1. hexagonal HfSiC2 (P63mc): PET-OMAD-S (machine-learned potential) atomic volume 13 A^3/atom
2. monoclinic Cd5HgS6 (Cm): GLLB-SC directionally averaged hole effective mass (harmonic mean) 0.337 m0